Calculated properties

According to DFT (PBEsol), NbTaHfC3 (space group Imm2) has a heat of formation of -0.79 eV atom⁻¹.

At the MEAM (force field) level, Fe5Ni (space group R-3m) shows an average volume per atom of 13.6 Å3/atom.

At the r2SCAN meta-GGA level, ordered Ba0.5Ca0.5ReH9 (space group P-3m1) (remark: doubtful: it includes the strain energy of another functional's geometry) shows an energy of mixing ΔE_mix (reference states: CaReH9 and BaReH9, both in space group P63/mmc) of 3.818 meV per atom.

According to GFN1-xTB (tight binding), neutral hydrogen at an interstitial site (H_i) in Pt3S2Se4 (space group P-3m1) (cell size N_atoms = 36) has a mean density of states in a window of roughly ±0.4 eV centred on E_F of 0.304 states/eV per atom.